Computed values

1. a-InGaZnO₄ (low density, 5.53 g/cc), In atom (neighbours O at 2.06, 2.07, 2.11 and 2.38 Å; H at 1.99 Å; nearest metal Zn at 3.21 Å; 1.99 Å from the defect) at interstitial H (charge -1; as H on metal; nearest metals In at 2.0 Å, In at 2.0 Å, Zn at 2.4 Å, Zn at 2.9 Å and In at 3.1 Å): r²SCAN ΔSCF (remark: not checked against measurements; a learned potential made the glass; usually not the lowest form at this charge; without the cell's charged background, about 0.2 eV higher per unit of positive charge) indium 3d core-level binding energy minus its mean value in the film without defects 0.00 eV